formula, space group, functional, theoretical band gap [eV], experiment
W3Re, "Pm-3n, No. 223", r2SCAN, 0.00, "band gap = 0 eV (A15, a metal, no gap)"
LuZnScTe4, "C2/m, No. 12", HSE06, 1.00, -